First-principles data

[r2SCAN] O vacancy near the SiO2/GaN interface, polar faces of GaN, 4.8 Å deep in a-SiO2 on N-face GaN (000-1), interface 2, 2 Si neighbours (remark: one site in one model; a metastable level in HSE06; the same calculation in HSE06 missed its lab check): E(+1/0) − E_V, with E_V of GaN = 0.43 eV